r2SCAN + a Boltzmann size-effect model run on FeB-type hafnium monosilicide (Pnma, orthorhombic), (111)-oriented single crystal, current direction [011̄], completely diffuse boundary scattering at the surfaces (remark: not checked against measurements; its bulk resistivity comes from a calculation that missed its lab check) finished: 295 K resistivity of a square nanowire, 5 nm × 5 nm cross-section = 82.3 μΩ-cm, 295 K resistivity of a square nanowire, 10 nm × 10 nm cross-section = 50.0 μΩ-cm, 295 K resistivity of a square nanowire, 20 nm × 20 nm cross-section = 33.5 μΩ-cm
r2SCAN + a Boltzmann size-effect model run on AgCa (Cmcm, orthorhombic), (110) surface orientation, in-plane transport direction orthogonal to [001], no grain boundaries, purely diffuse surface scattering (remark: not checked against measurements; its bulk resistivity comes from a calculation that missed its lab check) finished: 295 K resistivity of a square nanowire, 5 nm × 5 nm cross-section = 50.3 μΩ-cm, 295 K resistivity of a square nanowire, 10 nm × 10 nm cross-section = 32.3 μΩ-cm, 295 K resistivity of a square nanowire, 20 nm × 20 nm cross-section = 22.8 μΩ-cm